Simulation summary

1. La8Cu2Ag (space group C2/m, no. 12): DFT (r2SCAN) distance from lanthanum to the closest atom in its first coordination shell 2.834 angstrom, maximum first-shell bond length around lanthanum 3.866 angstrom